Calculated properties

amorphous SiO2 surface with 4.1 OH groups per nm², band of the bend of CH bonded to two C and Ru (the 3rd highest in wavenumber of 3 such; 5 modes per cell) at the reacting site before the step O-H* + O-Ru(EtCp)* → (O)2Ru* + EtCpH (earlier: Ru(EtCp)(dmpd) binds at O-H and loses dmpd as Hdmpd; dmpd = 2,4-dimethylpentadienyl), 1.5 nm² cell; r²SCAN+rVV10 (remark: such values missed their lab check in r2SCAN+rVV10; one small patch, and a learned potential made the glass); harmonic freq. (intensity-weighted avg.): 864 cm-1; harmonic wavenumber with deuterium substituted for hydrogen: 683 cm-1
zinc-blende GaAs (F-43m), Be on Ga's site next to a vacancy of As, charge 0, Cs symmetry, local vibrational mode: the 3rd highest of 3; HSE06 at r²SCAN's lattice; vibrational wavenumber in the harmonic approximation using a cell with 64 sites and a single k point: 311 cm-1
Ru(0001) covered by a quarter monolayer of hcp-hollow O in a (2×2) structure, band of the symmetric Ru-C stretch of CH bonded to two C and Ru (one mode per cell) at the reacting site after the step RuCp2 → Ru(C5H5)* + C5H5*, 1.0 nm² cell; rev-vdW-DF2 (remark: such values missed their lab check in r2SCAN+rVV10; another conformer than in r2SCAN+rVV10; the product may have lower forms); harmonic wavenumber: 334 cm-1
α-quartz GeO2, Hf-Si pair (Hf_Ge–Si_Ge), charge 0, C1 symmetry, local vibrational mode: the 2nd highest of 9, mainly a stretch of O-Si; r²SCAN (remark: its lab check passed, but had no case like this; may lie within the host's longitudinal optical band); harmonic wavenumber: 1024 cm-1; ω_harm (defect ²⁸Si → ³⁰Si): 1020 cm-1
β-Si3N4(0001) with 6.0 NH2/nm² and 6.0 NH/nm², band of the twist of NH2 bonded to Hf and Si (mixed with the rock of NH2 bonded to Hf and Si; the lower in wavenumber of 2 such; one mode per cell) at the reacting site after the step N-H* + N-HfCl3* → (N)2HfCl2* + HCl (earlier: HfCl4 binds at N-H and loses Cl as HCl), 1.5 nm² cell; r²SCAN+rVV10 (remark: such values missed their lab check in r2SCAN+rVV10; the product may have lower forms); harmonic wavenumber: 861 cm-1; harmonic wavenumber with deuterium substituted for hydrogen: 700 cm-1
bare Ge(100), with buckled dimers (p(2×2)), band of the umbrella of CH3 bonded to N (2 modes per cell) at the reacting site after the step SiMe3(NMe2) → SiMe3* + NMe2*, 1.3 nm² cell; rev-vdW-DF2 (remark: the product may have lower forms); harmonic freq. (intensity-weighted avg.): 1396 cm-1
hydroxylated α-Al2O3(0001) surface with 15.3 bridging OH groups per nm², band of the antisymmetric deformation of CH3 bonded to O (mixed with the umbrella of CH3 bonded to O; 4 modes per cell) at the reacting site after the step O-H* + SiPh(OMe)3 → O-SiPh(OMe)2* + MeOH, 1.4 nm² cell; GGA-PBEsol (remark: such values missed their lab check in r2SCAN+rVV10; the product may have lower forms); harmonic freq. (intensity-weighted avg.): 1426 cm-1
clean GaN(10-10) slab, band of the antisymmetric C-H stretch of CH3 bonded to Si (the 2nd highest in wavenumber of 3 such; 2 modes per cell) at the reacting site after the step SiMe3(NMe2) → SiMe3* + NMe2*, 1.0 nm² cell; GGA-PBEsol (remark: the product may have lower forms); harmonic freq. (intensity-weighted avg.): 3019 cm-1
bare Cu(111), band of the antisymmetric deformation of CH3 bonded to N (the lower in wavenumber of 2 such; one mode per cell) at the reacting site after the step SiMe3(NMe2) → SiMe3* + NMe2*, 0.9 nm² cell; rev-vdW-DF2 (remark: such values missed their lab check in r2SCAN+rVV10; the product may have lower forms); harmonic wavenumber: 1369 cm-1
amorphous InGaZnO4 with 6.9 OH per nm², band of the antisymmetric Zn-O stretch of O bonded to Hf and two Zn (one mode per cell) at the reacting site before the step O-HfCl3* + H2O → O-HfCl2(OH)* + HCl (earlier: HfCl4 binds at O-H and loses Cl as HCl), 1.2 nm² cell; r²SCAN+rVV10 (remark: such values missed their lab check in r2SCAN+rVV10; one small patch, and a learned potential made the glass; other bonds also changed, which the equation doesn't show); harmonic wavenumber: 465 cm-1; harmonic wavenumber with deuterium substituted for hydrogen: 464 cm-1
clean Al(111), band of the symmetric Al-O stretch of O bonded to three Al (mixed with the motion of the slab's own bonds; one mode per cell) at the reacting site after the step MoO2Cl2 → MoOCl2* + O*, 1.1 nm² cell; GGA-PBEsol (remark: such values missed their lab check in r2SCAN+rVV10; the product may have lower forms); harmonic wavenumber: 485 cm-1
bare Mo(110), band of the umbrella of CH3 bonded to Mo and Si (mixed with the antisymmetric deformation of CH3 bonded to Mo and Si; 3 modes per cell) at the reacting site after the step SiMe3(NMe2) → SiMe3* + NMe2*, 1.1 nm² cell; r²SCAN+rVV10 (remark: such values missed their lab check in r2SCAN+rVV10; the product may have lower forms); harmonic freq. (intensity-weighted avg.): 1336 cm-1; harmonic wavenumber with deuterium substituted for hydrogen: 997 cm-1
tetragonal rutile O2Sn, Ga-H pair (Ga_Sn–H_i), charge 0, Cs symmetry, local vibrational mode: the highest of 4, mainly a stretch of O-H; RPBE at r²SCAN's lattice; harmonic wavenumber: 3266 cm-1
β-CSi, B-B pair (B_Si–B_Si), 3C polytype, charge 0, Cs symmetry, local vibrational mode: the 3rd highest of 4, mostly of atoms other than the defect's B and B, in a phonon gap; PBEsol at r²SCAN's lattice (remark: its lab check passed, but had no case like this); harmonic wavenumber: 674 cm-1
zinc-blende InP (F-43m), P on In's site next to S on P's site, charge +1, C3v symmetry, local vibrational mode: the 2nd highest of 6 found about its light atoms; PBEsol at r²SCAN's lattice (remark: further local modes may be missing); vibrational wavenumber in the harmonic approximation using a cell with 64 sites and a single k point: 357 cm-1
hydroxylated monoclinic HfO2(-111), with 2.3 terminal OH and 2.3 bridging OH per nm², band of the Hf-O stretch of OH bonded to Hf (one mode per cell) at the reacting site after the step O-H* + O-Hf(OH)3* → (O)2Hf(OH)2* + H2O (earlier: HfCl4 binds at O-H and loses Cl as HCl, then H2O replaces the grafted group's Cl with OH, releasing HCl (three times)), 1.3 nm² cell; GGA-PBEsol (remark: such values missed their lab check in r2SCAN+rVV10; the product may have lower forms); harmonic wavenumber: 678 cm-1
clean InAs(110) slab, band of the Mo-Cl stretch of Cl bonded to Mo (one mode per cell) at the reacting site after the step MoO2Cl2 → MoO2Cl* + Cl*, 1.6 nm² cell; rev-vdW-DF2 (remark: the product may have lower forms); harmonic wavenumber: 430 cm-1
hexagonal La2O3, H-H pair (H_i–H_i), charge 0, C2h symmetry, local vibrational mode: the 2nd highest of 4, mainly a rattling of the whole H2 molecule; HSE06 at r²SCAN's lattice; harmonic wavenumber: 793 cm-1
zinc-blende SeZn, N-vacancy pair (N_Se–V_Se), charge +1, Cs symmetry, local vibrational mode: the 3rd highest of 4, mainly a stretch of Zn-N; HSE06 at r²SCAN's lattice (remark: the structure may be metastable in r2SCAN); vibrational wavenumber in the harmonic approximation using a cell with 64 sites and a single k point: 513 cm-1
Ir(111), with a quarter layer of O in fcc hollows (2×2), band of the C-H stretch of CH bonded to two C and Ir (the lower in wavenumber of 2 such; one mode per cell) at the reacting site after the step RuCp2 → Ru(C5H5)* + C5H5*, 1.0 nm² cell; GGA-PBEsol (remark: such values missed their lab check in r2SCAN+rVV10; the product may have lower forms); harmonic wavenumber: 3057 cm-1
clean Rh(111), band of the bend of CH bonded to two C and Rh (mixed with the C-C stretch of CH bonded to two C and Rh; the 4th highest in wavenumber of 6 such; one mode per cell) at the reacting site after the step RuCp2 → Ru(C5H5)* + C5H5*, 1.0 nm² cell; r²SCAN+rVV10 (remark: such values missed their lab check in r2SCAN+rVV10; the product may have lower forms); harmonic wavenumber: 959 cm-1; harmonic wavenumber with deuterium substituted for hydrogen: 749 cm-1
AlN(10-10), with one OH on each top Al and one H on each top N, band of the antisymmetric deformation of CH3 bonded to Si (6 modes per cell) at the reacting site after the step O-H* + SiMe3(NMe2) → O-SiMe3* + HNMe2, 0.9 nm² cell; r²SCAN+rVV10 (remark: the product may have lower forms); harmonic freq. (intensity-weighted avg.): 1460 cm-1; harmonic wavenumber with deuterium substituted for hydrogen: 1053 cm-1
BN (F-43m), Mg-H pair (Mg_B–H_i), charge -2, Cs symmetry, local vibrational mode: the 3rd highest of 3, a bend or wag of H across its bond to B; PBEsol at r²SCAN's lattice; harmonic wavenumber: 1715 cm-1